First-principles data

compound  system  functional  remark  result
aqueous reaction Si(NHSiH₃)₂(OH)-OSiH₃ + H₃O⁺ (acid hydrolysis of the Si-O bond, silicon oxynitride cluster model)  with 3 extra explicit water molecules and 1 M etchant, via an associative route  ωB97M-V/C-PCM//B3LYP-D4  this method missed its lab check  Gibbs energy of the third intermediate relative to the separated reactants (adduct, 25 °C) 30.2 kJ/mol; Gibbs energy of the fourth transition state relative to the separated reactants (2 H transfers, 25 °C) 49.1 kJ/mol; Gibbs energy of the fourth intermediate relative to the separated reactants (adduct, 25 °C) 41.7 kJ/mol; Gibbs energy of the fifth transition state relative to the separated reactants (Si-O breaks, 25 °C) 49.2 kJ/mol; Gibbs energy of the product complex relative to the separated reactants (25 °C) 10.4 kJ/mol
freestanding Hf₀.₅Zr₀.₅O₂ membrane with (001) faces and 8 cation layers, derived from the polar oIII polymorph (Pca2_1)  c as the polar axis, Hf layers alternating with Zr layers, 26 Å² surface cell with 1 H⁺ bound to the negative side and 1 OH⁻ to the positive side  LDA on r2SCAN+rVV10 geometries  not checked against measurements  surface energy (mean of both faces, relative to the crystal and free H2O at 0 K) 1.30 J/m²; energy relative to the bulk monoclinic (P21/c) phase and free H2O at 0 K 312.3 meV per cation; energy of the crystal that it was cut from relative to the bulk monoclinic (P21/c) phase 43.9 meV per cation
Mo(110) slab with a SiF adsorbate layer  slab area 1.12 × 10⁻¹⁴ cm² per cell  r2SCAN+rVV10//rev-vdW-DF2  -  mean formation energy per adsorbate (0.9 per nm², against HF(g), SiH4(g) and H2(g)) -2.83 eV; mean formation energy per adsorbate (3.6 per nm², against HF(g), SiH4(g) and H2(g)) -2.87 eV; mean formation energy per adsorbate (7.1 per nm², against HF(g), SiH4(g) and H2(g)) -2.89 eV; mean formation energy per adsorbate (8.9 per nm², against HF(g), SiH4(g) and H2(g)) -2.77 eV; mean formation energy per adsorbate (10.7 per nm², against HF(g), SiH4(g) and H2(g)) -2.66 eV; mean formation energy per adsorbate (12.5 per nm², against HF(g), SiH4(g) and H2(g)) -2.42 eV
reaction Ti(N(CH3)2)2Cl* + Al(CH3)2Cl2* → Ti(N(CH3)2)2(CH3)Cl* + Al(CH3)Cl2* on Al-terminated γ-TiAl(110)  -  harmonic transition-state theory on r2SCAN+rVV10//rev-vdW-DF2  the same calculation in rev-vdW-DF2 missed its lab check on barriers; the energy of spin polarization is rev-vdW-DF2's; the program warned about an electronic state; close to its periodic image, so may depend on the cell's size; only an estimate, as no saddle converged; the slab's lower magnetic state isn't used  log10 of the forward rate constant in s⁻¹ (200 °C, per site at unit coverages) -1.6; log10 of the forward rate constant in s⁻¹ (300 °C, per site at unit coverages) 0.4; log10 of the forward rate constant in s⁻¹ (400 °C, per site at unit coverages) 1.8; log10 of the backward rate constant in s⁻¹ (300 °C, per site at unit coverages) 0.4